{"compound": "bare RuAl(110)", "system": "ordered monolayer of the alkyne C6H10 (R-C≡CH → RCC* + ½ H2, R = butyl), 3.99 molecules per nm², 1 per cell", "method": "optB88-vdW on rev-vdW-DF2 geometries", "remark": "not checked against measurements; r2SCAN+rVV10's magnetism here may be an artefact", "reaction energy per molecule (from the uncoated surface and the gas, negative if favourable) [eV]": -2.50}
{"compound": "amorphous In-Zn-O with In:Zn = 2:1", "system": "O atom (bonded to 3 In and 1 Zn; 3.77 Å from the defect) at an O vacancy (charge 0; the missing O was bonded to 3 In and 1 Zn; nearest metals In at 2.0 Å, In at 2.1 Å, In at 2.5 Å, Zn at 2.8 Å and In at 3.0 Å)", "method": "HSE06 on r²SCAN geometries", "remark": "such values missed their lab check; a learned potential made the glass; it may ionize in a larger cell", "quadrupole coupling C_Q of ¹⁷O [MHz]": 2.26}